First-principles data

Compound  Symmetry  Case  Functional  Theoretical electronic band gap [eV]
ScBiTe₃  P1̄, No. 2  -  hybrid DFT (HSE06)  1.51
TiMoS4  P-6m2  +1% biaxial strain in the (0001) plane  DFT (r2SCAN)  0.00
InAlBi₂  Amm2, No. 38  -  DFT-PBEsol  0.00
MgCdZn₄Se₆  P3m1, No. 156  uniaxially strained by -2.25% along [11̄00]  r2SCANh  1.98
BaAgBiS₃  P2₁/m, No. 11  -  SCAN  1.28
Li₇Pt₂  P3̄1m, No. 162  -  BEEF-vdW  0.00
CoPt3  Pm-3m  spins up-up-down-down  AM05  0.00
TaCo  Pnma, No. 62  -  BEEF-vdW  0.00